Calculated properties

GGA-PBEsol gives intermetallic TiIrRh (P2/m) (periodic 1/1 multilayer) an electronic density of states near the Fermi level (within about 0.4 eV) of 0.685 states/eV per atom, a polycrystalline shear modulus in the Voigt-Reuss-Hill approximation of 134.8 GPa, a Young's modulus E in the Hill approximation of 345.8 GPa, an isotropic Poisson ratio (VRH) of 0.282, a longitudinal wave speed c_L in a polycrystal of 5.759 km s⁻¹ and a transverse wave speed c_T in a polycrystalline solid of 3.172 km s⁻¹.
SCAN predicts that intermetallic BaMg2AuCd (I4mm) has an electronic density of states near the Fermi level (within about 0.4 eV) of 0.613 states/eV per atom.
LDA+SOC predicts that intermetallic TaRuCoAl (F-43m) has an electronic density of states near the Fermi level (within about 0.4 eV) of 0.730 states/eV per atom, a highest spin magnetic moment among all atomic sites of 0.522 μB and a largest absolute orbital contribution to an atom's magnetic moment of 0.026 μB.
r2SCAN-L predicts that Hf2Ge (hafnium germanide) (I4/mcm) (remark: doubtful) has an electronic density of states near the Fermi level (within about 0.4 eV) of 0.410 states/eV per atom.
vdW-DF2 predicts that intermetallic Mn2FeCo (C2/m) (periodic 2/2 multilayer) has an electronic density of states near the Fermi level (within about 0.4 eV) of 1.343 states/eV per atom.
r²SCAN gives LuScSe4 (lutetium scandium selenide) (P4mm) (periodic 3/3 multilayer) an electronic density of states near the Fermi level (within about 0.4 eV) of 0.151 states/eV per atom.
HSE gives intermetallic RhAuCd2In2 (P4/mmm) (periodic 4/4 multilayer) an electronic density of states near the Fermi level (within about 0.4 eV) of 0.360 states/eV per atom.
LDA gives intermetallic FePtAuCu (I-4m2) an electronic density of states near the Fermi level (within about 0.4 eV) of 0.808 states/eV per atom, a degree of spin polarisation around E_F of -70.64 % and a highest spin magnetic moment among all atomic sites of 3.030 μB.
LDA predicts that TaSeS (R3m) (periodic 2/2 multilayer) has an electronic density of states near the Fermi level (within about 0.4 eV) of 0.655 states/eV per atom.
revTPSS gives ordered MgPtAl0.5Ga0.5 (P-3m1) (periodic 2/2 multilayer) an electronic density of states near the Fermi level (within about 0.4 eV) of 0.310 states/eV per atom.
r2SCAN+rVV10 predicts that TaNbCo (P4/mbm) (1 + 1 superlattice) has an electronic density of states near the Fermi level (within about 0.4 eV) of 0.894 states/eV per atom.
LDA gives Nb2SeS (Pmm2) (1 + 1 superlattice) an electronic density of states near the Fermi level (within about 0.4 eV) of 0.575 states/eV per atom.